DFT results

PBEsol at r2SCAN's lattice predicts that the C_O–N_O complex in HfO2 (Pca2_1) (charge +3, at a 3-fold site of O, C1 symmetry, local vibrational mode: the 2nd highest of 2) (remark: its lab check passed, but had no case like this; the structure may be metastable in r2SCAN) has a mode frequency (harmonic) of 845 cm⁻¹. rev-vdW-DF2 predicts that the band of the O-H stretch of OH bonded to Hf (the higher in wavenumber of 2 such; one mode per cell) at the reacting site after the step Hf-O-H* + SiH(NMe2)3 → Hf-O-SiH(NMe2)2* + HNMe2 (earlier: HfCl4 binds at O-H and loses Cl as HCl, then H2O replaces the grafted group's Cl with OH, releasing HCl (three times)) on α-cristobalite SiO2(101) slab bearing 4.9 single silanols (≡Si-OH) per square nanometer of surface (A_cell = 1.6 nm²) (remark: such values missed their lab check in r2SCAN+rVV10; the product may have lower forms) has a harmonic normal-mode frequency of 3767 cm⁻¹. r2SCAN+rVV10 gives a loss peak (mostly the O-H stretch of hydrogen-bonded OH bonded to two Al) in the infrared difference spectrum (after less before, reacting groups only, field normal to the surface, 20 cm-1 line width) of the step O-H* + (O)2MoF4* → (O)3MoF3* + HF (earlier: MoF6 binds at O-H and loses F as HF, then the grafted group loses F as HF to another O-H) on surface-hydroxylated α-Al2O3(0001) with bridge-bonded OH at an areal density of 15.3 nm⁻² (A_cell = 1.4 nm²) (remark: such values missed their lab check in r2SCAN+rVV10; the product may have lower forms) a harmonic normal-mode frequency of 3661 cm⁻¹. rev-vdW-DF2 gives the band of the bend of OH bonded to Ga and In (mixed with the antisymmetric deformation of SiH3 bonded to O; the higher in wavenumber of 2 such; 2 modes per cell) at the reacting site before the step O-H* + O-SiH3* → (O)2SiH2* + H2 (earlier: SiH3(NiPr2) binds at O-H and loses NiPr2 as HNiPr2) on amorphous InGaZnO4 surface with 6.9 OH groups per nm² (A_cell = 1.2 nm²) (remark: such values missed their lab check in r2SCAN+rVV10; one small patch, and a learned potential made the glass) an intensity-weighted band centre (harmonic) of 941 cm⁻¹. HSE06 at r2SCAN's lattice predicts that the Ge_Al–H_i complex in 2H-AlN (charge 0, Cs symmetry, local vibrational mode: the 2nd highest of 3) has a mode frequency (harmonic) of 1611 cm⁻¹. rev-vdW-DF2 predicts that the band of the rock of CH3 bonded to Al (2 modes per cell) at the reacting site before the step AlMe2* → AlMe* + Me* (earlier: AlMe3 monomer dissociates at its bond to Me) on bare (0001)-oriented Ru (A_cell = 1.0 nm²) (remark: such values missed their lab check in r2SCAN+rVV10; one Me had left the Al atom beforehand, which the equation doesn't show; other bonds also changed, which the equation doesn't show) has an intensity-weighted band centre (harmonic) of 615 cm⁻¹. r2SCAN+rVV10 gives the band of the free N-H stretch of hydrogen-bonded NH2 bonded to Si (the higher in wavenumber of 2 such; one mode per cell) at the reacting site before the step N-H* + N-Hf(NH2)3* → (N)2Hf(NH2)2* + NH3 (earlier: HfCl4 binds at N-H and loses Cl as HCl, then NH3 replaces the grafted group's Cl with NH2, releasing HCl (three times)) on β-Si3N4(0001) (NH2: 6.0 nm⁻², NH: 6.0 nm⁻²) (A_cell = 1.5 nm²) (remark: such values missed their lab check in r2SCAN+rVV10) a harmonic normal-mode frequency of 3558 cm⁻¹ and a harmonic frequency with H replaced by D of 2609 cm⁻¹. r2SCAN+rVV10 predicts that the band of the Ge-H stretch of GeH bonded to three Si (one mode per cell) at the reacting site before the step Br* + H* → HBr(g) (at neighbouring atoms of two dimers in one row (Ge-Br and Ge-H)) on Si(001)-2×1 with all other surface sites capped by H (A_cell = 2.4 nm²) has a harmonic normal-mode frequency of 2089 cm⁻¹, a Morse-estimated fundamental ν_01 of 2009 cm⁻¹ and a harmonic frequency with H replaced by D of 1487 cm⁻¹.